- WMoTe4 [Pm], neutral W vacancy (site 1 of 2), 24-atom cell: rVV10 electronic DOS in a window of about ±0.4 eV centered on the Fermi energy 0.502 states/eV per atom
- Si2GeSn [P3m1], B substituting for Si (next to 1 Si and 3 Sn), 1 in 18: PET-OMat-S (machine-learned potential) substitution energy E_sub 0.45 eV
- FeCo2 [P-6m2], (11-20) surface, 6.1 Å film: EAM (force field) surface energy 2.11 J/m^2
- monoclinic Cd₄Se₂STe [Pm]: PBEsol (remark: doubtful) directionally averaged hole effective mass (harmonic mean) 0.145 m_e
- monoclinic CrPAs [C2/m], neutral P antisite on the As site, 36-atom cell: PBEsol electronic DOS in a window of about ±0.4 eV centered on the Fermi energy 0.371 states/eV per atom
- CdSbS2Br [C2/m]: PBEsol calculated bandgap energy 1.55 eV
- rock-salt SrTe [Fm3̄m], (110) slab, 4.7 Å film: PW91 (remark: doubtful: it includes the strain energy of another functional's geometry) surface energy 0.47 J/m^2
- monoclinic Sc₃Al₂N₅ [C2/m]: PET-MAD-S 1.6 (machine-learned potential) V/N 10.2 Å3/atom
- tetragonal IrCoSi₄ [P4/mmm], (101) slab, 12.8 Å film: PBEsol calculated bandgap energy 0.00 eV
- trigonal Ti₃Co₃GeSi₂ [P31m], neutral Ti vacancy defect, 27-atom cell: rSCAN electronic DOS in a window of about ±0.4 eV centered on the Fermi energy 0.652 states/eV per atom
- cubic ThAl₂ [Fd3̄m], Zn incorporated on the Al sublattice, 1 in 16: PBEsol electronic DOS in a window of about ±0.4 eV centered on the Fermi energy 0.843 states/eV per atom
- trigonal ScCu₂GaO₄ [P3̄m1], (112̄0) slab, 4.6 Å film: r2SCAN ionisation energy 4.32 eV
- C54-TiSi₂, (001) slab, 10.7 Å film: WC (remark: doubtful: it includes the strain energy of another functional's geometry) surface energy 2.10 J/m^2
- monoclinic HfNbSe₄ [P2/m], 2D form, 2 layers: PBE+D3(BJ) vacuum work function 5.00 eV
- rhombohedral Sn₃SiGeC₃ [R3m], (112̄0) slab, 3.6 Å film: PET-OMat-S (machine-learned potential) surface energy 0.48 J/m^2
- orthorhombic GaAl₂P₃ [Imm2], (100) slab, 7.7 Å film: r2SCAN calculated bandgap energy 1.64 eV
- Si2CGe [Cm]: PBEsol electronic DOS in a window of about ±0.2 eV centered on the Fermi energy 0.135 states/eV per atom
- tetragonal LiFeP [P4/nmm], Pt incorporated on the Fe sublattice, 1 in 8: r2SCAN substitution energy E_sub -0.64 eV
- antifluorite Mg2Ge [Fm-3m], neutral Ge vacancy, 24-atom cell, Mg-rich: r2SCAN (remark: doubtful: it includes the strain energy of another functional's geometry) E_f 1.83 eV
- monoclinic AgCu₆ [C2/m], (001) slab, 11.5 Å film: PBEsol electronic DOS in a window of about ±0.2 eV centered on the Fermi energy 0.282 states/eV per atom
- trigonal Sc₂InGaO₆ [P3̄m1]: PBEsol calculated bandgap energy 2.12 eV
- θ-Al₂Cu [I4/mcm], (101) slab, 5.6 Å film: PBE+D4 electronic DOS in a window of about ±0.2 eV centered on the Fermi energy 0.315 states/eV per atom
- wurtzite BP [P6₃mc], (101̄0) slab, 16.6 Å film: HSEsol ionisation energy 5.36 eV
- rhombohedral NaInSe₂ [R3̄m], (112̄0) slab, 4.0 Å film: MACE-MPA-0 (machine-learned potential) surface energy 0.20 J/m^2
- tetragonal CdIn [P4/nmm], (110) slab, 8.9 Å film: PBE+D3 (remark: doubtful: it includes the strain energy of another functional's geometry) surface energy 0.57 J/m^2
- rhombohedral In₃GaO₆ [R3]: PBE heat of formation -1.55 eV/atom
- rhombohedral Sb₂Te₃ [R3̄m], Pb incorporated on the Sb sublattice, under -1% of biaxial strain in the (0001) plane, 1 in 14: PET-OMat-S+D3(BJ) (machine-learned potential) substitution energy E_sub -0.45 eV
- rhombohedral ZnGePAs [R3m]: PET-MAD-S 1.6 (machine-learned potential) incompressibility 65 GPa
- orthorhombic MgZn [Amm2]: PBEsol calculated bandgap energy 0.00 eV [measured: MgZn (phase not stated): band gap 0 eV (metallic, no gap)]
- 2H-CdI2 [P-3m1], sheet, 2 layers: LDA electron band mass 0.45 m_e
- orthorhombic Sc₅Al₃N₈ [Cmm2], neutral Sc vacancy defect (site 3 of 4), 32-atom cell: PBE (remark: doubtful: the moment doesn't fit the electron count, so bands are partly filled on this k-mesh) M_tot per cell 1.505 μB, maximum local spin moment 0.285 μB
- LiAg2Zn [Fm-3m]: PBEsol (remark: doubtful: the k-mesh, or the interpolation on it, may be too coarse) electronic DOS in a window of about ±0.4 eV centered on the Fermi energy 0.318 states/eV per atom